First-principles data

ScBiSb<sub>2</sub>Te<sub>6</sub>, neutral bismuth antisite on the tellurium site (Bi<sub>Te</sub>) (site 5 of 6) in a sheet, 20-atom cell by LDA (remark: doubtful) → work function 5.66 eV
ordered NbAs<sub>0.5</sub>P<sub>0.5</sub>(010) (Pc), 9.6 Å film by PBEsol → work function 4.02 eV
ordered Ta<sub>0.5</sub>Nb<sub>0.5</sub>As<sub>2</sub>(010) (Cm), 8.4 Å film by r²SCAN (remark: doubtful) → work function 4.65 eV
tellurium(001) (Pm-3m), 9.6 Å film by PBEsol → work function 4.54 eV; vs measured: Te (hexagonal, P3121): work function 4.95 eV
tantalum arsenide(100) (I4<sub>1</sub>md), 6.8 Å film by LDA → work function 5.03 eV
CoNiGeSi (P21), (100) surface, 4.6 Å film by r²SCAN → work function 4.74 eV
silver, (0001) film, about 7 Å thick, with Au for the outermost Ag by PBE → work function 5.02 eV
NiAs-type vanadium phosphide(10-10), 10.9 Å film by MS2 → work function 4.81 eV
Hf2Ti2C3N (R-3m), (11-20) surface, 6.3 Å film by LDA → work function 3.36 eV
VFe2Co (P4/mmm), (110) surface, 8.1 Å film by PBEsol (remark: doubtful) → work function 4.93 eV
WMo<sub>6</sub> intermetallic (C2/m), (110) surface, 8.7 Å film by PBE → work function 4.32 eV
antifluorite diberyllium boride(110), 9.7 Å film by PBE → work function 4.78 eV
lithium calcium silicide (Li<sub>2</sub>CaSi) (P4/mmm), (110) surface, 7.5 Å film by PBEsol+D3(BJ) → work function 3.10 eV
Al2Cu (P2/m), (001) surface, 6.5 Å film by LDA → work function 4.52 eV
cobalt(111) (Fm-3m), 4.0 Å film by PBE → work function 3.36 eV; vs measured: Co (fcc, Fm-3m): work function 5 eV
gold(111) (Fm-3m), 11.8 Å film by PBEsol → work function 5.32 eV; vs measured: work function 5.33 eV (single crystal, (111) face, recommended from several methods)
Hf<sub>2</sub>CO(10-10) (R-3m), 5.6 Å film by r²SCAN → work function 4.02 eV
rubidium platinum sulfide (Rb<sub>2</sub>PtS<sub>2</sub>) (Immm), (100) surface, 5.5 Å film by PBE → work function 3.27 eV
FeSi-type chromium monosilicide(001), 4.5 Å film by LDA → work function 4.81 eV; vs measured: CrSi (P213): work function 3.47 eV (298 K)
ordered W<sub>0.75</sub>Mo<sub>0.25</sub>Si<sub>2</sub>(010) (Cmmm), 3.9 Å film by PBE → work function 4.50 eV
alpha-gallium(001), 9.0 Å film by PBEsol → work function 4.18 eV; vs measured: Ga (Cmce): work function 4.36 eV
PdPtTa4S4Se8, sheet by PBEsol (remark: doubtful) → work function 5.36 eV
Fe3Al (Fm-3m), (110) surface, 8.1 Å film by LDA → work function 5.00 eV
NaCl-type thorium monosulfide(110), 10.0 Å film by r2SCAN+SOC → work function 3.03 eV; vs measured: ThS (Fm-3m): work function 3.4 eV (Richardson constant 100 A/cm2K2)